{"compound": "MgZn2-type ScRe₂", "system": "(10-10) face, outermost layer Sc₂Re, subsurface 2 Re", "method": "r2SCAN meta-GGA", "E_surf [J m-2]": 2.68}
{"compound": "monoclinic tantalum pentoxide", "space_group": "C2", "system": "(001) face, outermost layer O, subsurface Ta", "method": "r2SCAN meta-GGA", "E_surf [J m-2]": 0.76}
{"compound": "LiFe6Ge4", "space_group": "R-3m", "system": "(10-11) surface, ending in half a plane of Li over FeGe", "method": "r2SCAN meta-GGA", "E_surf [J m-2]": 1.32}
{"compound": "columbite cobalt niobate", "system": "(110) face, outermost layer O, subsurface O and CoNb", "method": "r²SCAN+U", "E_surf [J m-2]": 1.05}
{"compound": "triclinic GaS₂", "space_group": "P-1", "system": "(10-1) face, outermost layer S, subsurface Ga", "method": "r²SCAN+rVV10", "E_surf [J m-2]": 0.42}
{"compound": "YZr3Ir2", "space_group": "Pmc21", "system": "(010) surface, ending in Y over ZrIr", "method": "r2SCAN meta-GGA", "E_surf [J m-2]": 1.41}
{"compound": "cubic La₃GaO", "space_group": "Pm-3m", "system": "(110) face, outermost layer half a plane of La, subsurface LaGaO", "method": "r²SCAN+rVV10", "E_surf [J m-2]": 1.15}
{"compound": "tetragonal Sc₄O₅", "space_group": "I4/m", "system": "(110) face, outermost layer half a plane of O, subsurface Sc and O", "method": "r2SCAN meta-GGA", "E_surf [J m-2]": 1.44}
{"compound": "hexagonal SrNi₃Ge₂", "space_group": "P6₃/mmc", "system": "(10-10) face, outermost layer half a plane of SrNi, subsurface NiGe", "method": "r2SCAN meta-GGA", "E_surf [J m-2]": 1.56}
{"compound": "trigonal YCrSeO₆", "space_group": "P-31c", "system": "(10-12) face, outermost layer O, subsurface 2 O, O, CrSe and 2 O", "method": "r²SCAN+U", "E_surf [J m-2]": 1.20}
{"compound": "D022 HfAl3", "space_group": "I4/mmm", "system": "(101) surface, ending in half a plane of Al over Al and Hf", "method": "r2SCAN meta-GGA", "E_surf [J m-2]": 1.74}
{"compound": "orthorhombic La₂NiIrZn₄", "space_group": "Amm2", "system": "(010) face, outermost layer La₂NiIrZn₄, subsurface La₂NiIrZn₄", "method": "r2SCAN meta-GGA", "E_surf [J m-2]": 1.25}
{"compound": "monoclinic CuInTeS", "space_group": "Cc", "system": "(010) face, outermost layer InTe, subsurface S", "method": "r²SCAN+rVV10", "E_surf [J m-2]": 0.53}
{"compound": "stannite Cu2CdSiTe4", "space_group": "I-42m", "system": "(001) surface, ending in half a plane of Cu over 2 Te", "method": "r²SCAN+rVV10", "E_surf [J m-2]": 0.45}
{"compound": "trigonal Y₃As₂Te", "space_group": "P-3m1", "system": "(10-12) face, outermost layer Y, subsurface YAs₂Te", "method": "r²SCAN+rVV10", "E_surf [J m-2]": 0.83}
{"compound": "orthorhombic YMnGe", "space_group": "Pnma", "system": "(001) face, outermost layer half a plane of Mn, subsurface half a plane of Mn and Ge", "method": "r2SCAN meta-GGA", "E_surf [J m-2]": 1.41}
{"compound": "orthorhombic YMoC₂", "space_group": "Pnma", "system": "(100) face, outermost layer C, subsurface C and YMo", "method": "r2SCAN meta-GGA", "E_surf [J m-2]": 2.12}
{"compound": "Pd5Ga3", "space_group": "Pbam", "system": "(010) surface, ending in half a plane of PdGa over Pd", "method": "r2SCAN meta-GGA", "E_surf [J m-2]": 1.48}
{"compound": "orthorhombic ZrRh", "space_group": "Pnma", "system": "(001) face, outermost layer Zr, subsurface Rh", "method": "r2SCAN meta-GGA", "E_surf [J m-2]": 1.81}
{"compound": "monoclinic MgRuO₄", "space_group": "P2/c", "system": "(110) face, outermost layer 4 O, subsurface Mg₂Ru₂", "method": "r2SCAN meta-GGA", "E_surf [J m-2]": 0.71}
{"compound": "tetragonal Mg₄In₂N", "space_group": "I4₁/amd", "system": "(103) face, outermost layer Mg₂In, subsurface Mg₂InN", "method": "r2SCAN meta-GGA", "E_surf [J m-2]": 0.99}
{"compound": "hexagonal SrTiSi₃O₉", "space_group": "P-6c2", "system": "(11-20) face, outermost layer O, subsurface half a plane of Si₂O₆, Si and 2 O", "method": "r2SCAN meta-GGA", "E_surf [J m-2]": 1.48}
{"compound": "YB2C", "space_group": "Pbam", "system": "(100) surface, ending in C over B", "method": "r2SCAN meta-GGA", "E_surf [J m-2]": 2.14}
{"compound": "AlB2-type chromium diboride", "system": "(0001) face, outermost layer half a plane of Cr, subsurface 2 B", "method": "r2SCAN meta-GGA", "E_surf [J m-2]": 2.76}